First-principles data

BH₃/Rh(100) by rev-vdW-DF2 → shortest B–Rh bond length between adsorbate and surface 2.09 Å, shortest H–Rh bond length between adsorbate and surface 1.73 Å, d_max(B-H) within the adsorbate 1.42 Å